HSE gives interstitial Cu at the Σ5 (210)[001] symmetric tilt grain boundary in diamond-cubic Si (q = 0, boundary area per solute 0.99 nm²) (remark: not checked against measurements) a solute trapping energy at the most stable trap site relative to an interstitial site in bulk Si, negative if trapped of -0.48 eV.